We ran PBEsol + dilute-defect thermodynamics on Hf2Si (I4/mcm) (Hf-rich by 0.2 at.%) (remark: the same calculation in r2SCAN missed its lab check on diffusion in compounds) and found that its total effective activation energy (vacancy formation plus migration) for diffusion perpendicular to the c axis by Hf vacancies at 300 °C is 6.88 eV.
We ran r2SCAN + dilute-defect thermodynamics on HfSi (Pnma) (Hf-rich by 0.2 at.%) (remark: this method missed its lab check on diffusion in compounds; a lower path may exist) and found that its c-axis effective activation energy for diffusion mediated by Hf vacancies at 300 °C, E_f + Em is 8.40 eV, its effective activation energy for diffusion along c via the Si antisite-vacancy pair at 300 °C (formation + migration) is 14.67 eV, its Q_eff for c-axis diffusion via divacancies at 300 °C, E_f + Em is 6.10 eV and its Ea,eff for Hf_i-mediated diffusion along [001] at 300 °C (formation + migration) is 7.74 eV.
We ran PBEsol + dilute-defect thermodynamics on HfSi2 (Cmcm) (Hf-rich by 0.2 at.%) (remark: the same calculation in r2SCAN missed its lab check on diffusion in compounds; a lower path may exist) and found that its c-axis effective activation energy for diffusion mediated by Hf vacancies at 300 °C, E_f + Em is 7.94 eV, its effective activation energy for diffusion along c via the Si antisite-vacancy pair at 300 °C (formation + migration) is 10.39 eV, its Q_eff for c-axis diffusion via divacancies at 300 °C, E_f + Em is 4.91 eV and its Ea,eff for Hf_i-mediated diffusion along [001] at 300 °C (formation + migration) is 5.66 eV.